Simulation summary

When WRu₃ in Pmmn, orthorhombic is calculated with DFT (PBEsol), the K_0 is 340 GPa.
We ran r2SCAN meta-GGA on ordered Ga₀.₂Al₀.₈P in I-4, tetragonal (+0.8% (001) biaxial strain) and found that its unit-cell parameter a is 8.716 Å, its c lattice constant is 5.426 Å, its ρ_calc is 2.679 g/cc, its mean NN distance is 2.374 Å, its minimum first-shell coordination distance d_min of Ga is 2.375 Å and its longest Ga–X distance (X = first-shell neighbor) is 2.375 Å.
When BaRaSe₂ in Pmmm, orthorhombic (superlattice with 3/3 periodicity) is calculated with DFT (PBEsol), the mean atomic volume is 36.8 Å³/atom.
When K2S2O5 in P21/m is calculated with DFT (PBEsol), the calculated smallest valence-to-conduction band gap at the same k-point is 3.384 eV.